Computed values

RPBE on r2SCAN geometries run on CZr in Fm-3m, osmium diffusion by exchange with a vacancy, occupying the Zr lattice site, associated with a missing Zr atom (remark: the same calculation in r2SCAN missed its lab check; a lower path may be missing) finished: activation energy for diffusion with a frozen-in vacancy concentration = 2.94 eV
DFT-r2SCAN run on AlOs in Pm-3m, indium diffusion by exchange with a vacancy, occupying the Os lattice site, associated with a missing Os atom (remark: this method missed its lab check; an upper bound) finished: activation energy for diffusion with a frozen-in vacancy concentration = 2.81 eV
RPBE on r2SCAN geometries run on AlIr in Pm-3m, cadmium diffusion by exchange with a vacancy, occupying the Al lattice site, associated with a missing Al atom (remark: the same calculation in r2SCAN missed its lab check) finished: activation energy for diffusion with a frozen-in vacancy concentration = 2.11 eV
RPBE on r2SCAN geometries run on B₂Ti in P6/mmm, vanadium diffusion by exchange with a vacancy, occupying the Ti lattice site, associated with a missing Ti atom (remark: the same calculation in r2SCAN missed its lab check; may not be converged with the cell's size) finished: activation energy for diffusion with a frozen-in vacancy concentration = 5.64 eV